Computed values

Task: estimate the harmonic transition-state theory on RPBE//rev-vdW-DF2 result for H loss from SiH2F2* to give SiHF2* and H* on Si-terminated C49-TiSi2(021) (a axis shortest, b axis longest).
Answer: common logarithm of the rate constant of the back reaction in s⁻¹ per site, at 300 °C and unit coverages 5.1 and log10 of the fraction of gas-phase collisions with the surface that lead to reaction at 300 °C -7.7

Task: estimate the r²SCAN + Boltzmann transport result for O-adsorbed hcp Ru(10-10) surface with one O adatom per surface cell (terminated with the top layer 0.78 Å above the second layer, surface cell area 92 Å²) (remark: this method missed its lab check).
Answer: 1 − p, with p the Fuchs specularity parameter (0 for specular reflection) 0.663, Δρ·d per surface, thick-film limit, averaged over current directions 4.49 μΩ cm nm, thickness-normalized surface resistivity contribution, Δρ·t per surface, thick film, [1-210] current direction 5.55 μΩ cm nm, thickness-normalized surface resistivity contribution, Δρ·t per surface, thick film, [0001] current direction 3.41 μΩ cm nm, σ_diff per defect 19.3 Å² and excess ρ·t over the clean surface for a normalized defect density of 1 nm⁻² 1.31 μΩ cm nm

Q: What does binary-encounter-Bethe (BEB) theory on Hartree-Fock orbitals with an ωB97M-V threshold give for gaseous AsH2(OtBu) (name: (tert-butoxy)arsine) (remark: not checked against measurements)?
A: The total EI cross section (70 eV) is 16.0 Å², the total EI cross section (100 eV) is 15.6 Å², the total EI cross section (200 eV) is 12.4 Å², the total EI cross section (500 eV) is 7.27 Å² and the total EI cross section (1000 eV) is 4.40 Å².

Task: estimate the harmonic transition-state theory on r²SCAN+rVV10//rev-vdW-DF2 result for the reaction Pt(CH3)2(cod)* → Pt(cyclo[CH2CH2CHCHCH2CHCHCH])(CH3)2* + H* on Si-terminated PtSi(011) (axes b < a < c) (cod: 1,5-cyclooctadiene) (remark: the same calculation in rev-vdW-DF2 missed its lab check on barriers; it probably has a faster way to split).
Answer: 200 °C forward rate constant, log10(k/s⁻¹) -0.9, 300 °C forward rate constant, log10(k/s⁻¹) 1.5, 400 °C forward rate constant, log10(k/s⁻¹) 3.3, common logarithm of the rate constant of the back reaction in s⁻¹ per site, at 300 °C and unit coverages -3.6 and log10 of the fraction of gas-phase collisions with the surface that lead to reaction at 300 °C 0.0